First-principles data

With RPBE//rev-vdW-DF2, we obtain for the reaction CH3OH* → CH3* + OH* on Rh(111) precovered with 1.3 hfac per nm² (1.57 nm² cell, hfac: hexafluoroacetylacetonate) (remark: the barrier may be too high, as the path starts above the reactants' lowest state; the clean surface's cell may differ in width) a transition-state energy relative to that on the clean surface, both referenced to the gas phase of -0.13 eV.
Calculations on bond scission in CH$_3$CH(CH$_2$)CH$_3$* yielding CH$_3$C(CH$_2$)CH$_3$* + H* on Al-terminated Al$_3$Ta(110) after adsorption of an additional 17.2 Al atoms nm⁻² (slab area 1.4 × 10⁻¹⁴ cm² per cell) with RPBE//rev-vdW-DF2 (remark: it binds differently on the clean surface) yield a transition-state energy relative to that on the clean surface, both referenced to the gas phase of 0.42 eV.
With optB88-vdW//rev-vdW-DF2, we obtain for the reaction HCOOH* → HCO* + OH* on Ir(211) precovered with 1.6 acac per nm² (1.82 nm² cell, acac: acetylacetonate) (remark: the same calculation in rev-vdW-DF2 missed its lab check on clean surfaces' barriers; the layer has a lower arrangement that the search missed; counts from the reactant's rearranged layer; the top may be too high, as its layer is in a higher form than the reactant's; the search may have missed a lower arrangement of the layer; the clean surface's cell may differ in width) a transition-state energy relative to that on the clean surface, both referenced to the gas phase of 0.27 eV.
With rev-vdW-DF2, we obtain for the reaction Ru(CH2CHCHCH2)(PhEt)* → Ru(CH2CHCHCH)(PhEt)* + H* on Ru(10-15) precovered with 5.9 CO per nm² (1.69 nm² cell, PhEt: ethylbenzene) (remark: this method missed its lab check on clean surfaces' barriers) a transition-state energy relative to that on the clean surface, both referenced to the gas phase of 0.45 eV.
With optB88-vdW//rev-vdW-DF2, we obtain for SiH$_3$Cl(ads) → SiH$_3$(ads) + Cl(ads) over EtCp-precovered (1.9 per nm²) Co/Si-terminated CoSi(100) (slab area 1.56 × 10⁻¹⁴ cm² per cell) (remark: the same calculation in rev-vdW-DF2 missed its lab check on clean surfaces' barriers; the clean surface's value is doubtful; the clean surface's cell may differ in width) a transition-state energy relative to that on the clean surface, both referenced to the gas phase of -0.14 eV.
With RPBE//rev-vdW-DF2, we obtain for the reaction Ni(dmap)2* → Ni(CH3N(CH3)CHCH(CH3)O)(dmap)* + H* on Ni/Si-terminated NiSi(111) precovered with 3.9 I per nm² (1.54 nm² cell, dmap: 1-dimethylamino-2-propoxide) (remark: the barrier may be far too high, as the path may not begin at the reactant's lowest pose; the layer rearranges into a higher form than its reference, and a lower one may exist; the clean surface was searched harder than the layer) a transition-state energy relative to that on the clean surface, both referenced to the gas phase of 2.00 eV.
Calculations on the reaction Ti(N(CH3)2)4* → Ti(N(CH3)2)3* + N(CH3)2* on Si-terminated C54-TiSi2(111) precovered with 3.9 N(CH3)2 per nm² (slab area 1.82 × 10⁻¹⁴ cm² per cell) with rev-vdW-DF2 (remark: this method missed its lab check on clean surfaces' barriers; the search may have missed a lower arrangement of the layer; it binds differently on the clean surface) yield a transition-state energy relative to that on the clean surface, both referenced to the gas phase of 3.32 eV.
With RPBE//rev-vdW-DF2, we obtain for H$_2$* → 2 H* on aluminum/nickel-terminated NiAl(110) precovered with 14.9 hydrogen atoms per square nanometre (slab area 0.94 × 10⁻¹⁴ cm² per cell) (remark: DFT didn't follow the whole path; it binds differently on the clean surface) a transition-state energy relative to that on the clean surface, both referenced to the gas phase of 0.07 eV.
Calculations on H loss from Si$_3$H$_8$* to give SiH$_3$SiH$_2$SiH$_2$* and H* on the Si-terminated (112) facet of tetragonal-phase WSi$_2$ already carrying 14.5 F adatoms per nm² (slab area 1.24 × 10⁻¹⁴ cm² per cell) with RPBE//rev-vdW-DF2 (remark: the layer has a lower arrangement that the search missed; the surface itself rearranges; counts from the reactant's rearranged layer; the top may be too high, as its layer is in a higher form than the reactant's; may include a further rebuilding of the surface; it binds differently on the clean surface) yield a transition-state energy relative to that on the clean surface, both referenced to the gas phase of 1.92 eV.
With rev-vdW-DF2, we obtain for the reaction AlH(CH3)2* → Al(CH3)2* + H* on Al/Rh-terminated RhAl(110) precovered with 5.9 Cl per nm² (1.01 nm² cell) (remark: this method missed its lab check on clean surfaces' barriers; the layer rearranges into a higher form than its reference, and a lower one may exist; the clean surface's value is doubtful) a transition-state energy relative to that on the clean surface, both referenced to the gas phase of 0.23 eV.
With rev-vdW-DF2, we obtain for the bond-breaking step MoO$_2$Br$_2$* → MoO$_2$Br* + bromine adatom on molybdenum (321) with a preadsorbed CH$_3$ density of 7.2 nm⁻² (slab area 1.11 × 10⁻¹⁴ cm² per cell) (remark: this method missed its lab check on clean surfaces' barriers; the layer rearranges into a higher form than its reference, and a lower one may exist; the search may have missed a lower arrangement of the layer; the clean surface's value is doubtful; further bonds break past the saddle) a transition-state energy relative to that on the clean surface, both referenced to the gas phase of 3.40 eV.
With r2SCAN+rVV10//rev-vdW-DF2, we obtain for the reaction Ru(Me-amd)2(CO)2* → Ru(Me-amd)(CO)2* + Me-amd* on Al-terminated RuAl(100) precovered with 13.6 H per nm² (1.61 nm² cell, Me-amd: N,N'-dimethylacetamidinate) (remark: the same calculation in rev-vdW-DF2 missed its lab check on clean surfaces' barriers; the barrier may be far too high, as the path may not begin at the reactant's lowest pose; the clean surface was searched harder than the layer; DFT didn't follow the whole path; the clean surface's value is doubtful; it binds differently on the clean surface) a transition-state energy relative to that on the clean surface, both referenced to the gas phase of -1.31 eV.
Calculations on SiH$_4$* + Cl* → SiH$_3$* + HCl* on Si-terminated tetragonal MoSi$_2$(112) at a precoverage of 8.1 Cl/nm² (slab area 1.24 × 10⁻¹⁴ cm² per cell) with r2SCAN+rVV10//rev-vdW-DF2 (remark: the same calculation in rev-vdW-DF2 missed its lab check on clean surfaces' barriers; the layer has a lower arrangement that the search missed; the barrier may be too high, as the path starts above the reactants' lowest state; the surface itself rearranges; the layer rearranges into a higher form than its reference, and a lower one may exist; may include a further rebuilding of the surface) yield a transition-state energy relative to that on the clean surface, both referenced to the gas phase of 1.85 eV.
With optB88-vdW//rev-vdW-DF2, we obtain for the surface reaction Si$_2$H$_6$* → SiH$_3$SiH$_2$* + H* over IrSi(011), Si-terminated, axes b < a < c, with a preadsorbed Cl density of 8.9 per nm² (slab area 1.57 × 10⁻¹⁴ cm² per cell) (remark: the same calculation in rev-vdW-DF2 missed its lab check on clean surfaces' barriers; it binds differently on the clean surface) a transition-state energy relative to that on the clean surface, both referenced to the gas phase of 0.48 eV.
With r2SCAN+rVV10//rev-vdW-DF2, we obtain for SiH$_3$Cl* → SiH$_3$* + Cl* on Br-precovered, Si-terminated NbSi$_2$(10-12) (6.5 Br/nm²) (slab area 1.53 × 10⁻¹⁴ cm² per cell) (remark: the same calculation in rev-vdW-DF2 missed its lab check on clean surfaces' barriers; the surface itself rearranges; only an estimate, as no saddle converged; it binds differently on the clean surface) a transition-state energy relative to that on the clean surface, both referenced to the gas phase of 1.59 eV.
Calculations on CHCCHCC(ads) → CHCC(ads) + CHC(ads) on IrAl(110) (Al/Ir termination, Al precoverage 15.6 nm⁻²) (slab area 1.02 × 10⁻¹⁴ cm² per cell) with r2SCAN+rVV10//rev-vdW-DF2 (remark: the same calculation in rev-vdW-DF2 missed its lab check on clean surfaces' barriers; the barrier may be too high, as the path starts above the reactants' lowest state; the surface itself rearranges) yield a transition-state energy relative to that on the clean surface, both referenced to the gas phase of -0.12 eV.
With optB88-vdW//rev-vdW-DF2, we obtain for bond scission in N(CH$_3$)$_2$* yielding CH$_3$NCH$_2$* + H* on Si-terminated Mo$_3$Si(110) after adsorption of an additional 11.8 Si atoms nm⁻² (slab area 1.35 × 10⁻¹⁴ cm² per cell) (remark: the same calculation in rev-vdW-DF2 missed its lab check on clean surfaces' barriers; the barrier may be too low, as DFT didn't follow the whole path) a transition-state energy relative to that on the clean surface, both referenced to the gas phase of 0.37 eV.
With r2SCAN+rVV10//rev-vdW-DF2, we obtain for the reaction Al(CH3)* → Al* + CH3* on Al-terminated Al3Ti(110) precovered with 10.7 C per nm² (slab area 1.4 × 10⁻¹⁴ cm² per cell) (remark: the same calculation in rev-vdW-DF2 missed its lab check on clean surfaces' barriers; the layer has a lower arrangement that the search missed; the saddle has no imaginary mode on a rigid slab; the surface itself rearranges; may include a further rebuilding of the surface) a transition-state energy relative to that on the clean surface, both referenced to the gas phase of -1.72 eV.
Calculations on the reaction HI* → H* + I* on Ni-terminated δ-Ni2Si(100) (axes b < a < c) precovered with 6.7 I per nm² (slab area 1.05 × 10⁻¹⁴ cm² per cell) with r2SCAN+rVV10//rev-vdW-DF2 (remark: the same calculation in rev-vdW-DF2 missed its lab check on clean surfaces' barriers; the barrier may be too high, as the path starts above the reactants' lowest state; the saddle is mainly another motion than the bond's breaking; the clean surface's value is doubtful) yield a transition-state energy relative to that on the clean surface, both referenced to the gas phase of 0.48 eV.
With r2SCAN+rVV10//rev-vdW-DF2, we obtain for the reaction Co(iPr-amd)2* → Co(CH3CH(CH3)NC(CH2)NCH(CH3)CH3)(iPr-amd)* + H* on Si-terminated CoSi2(111) precovered with 6.1 Co per nm² (1.49 nm² cell, iPr-amd: N,N'-diisopropylacetamidinate) (remark: the same calculation in rev-vdW-DF2 missed its lab check on clean surfaces' barriers; may include the slab's own magnetism; the program warned about an electronic state; the clean surface was searched harder than the layer; may be bound too weakly, as this method favours another spin; it binds differently on the clean surface) a transition-state energy relative to that on the clean surface, both referenced to the gas phase of -0.58 eV.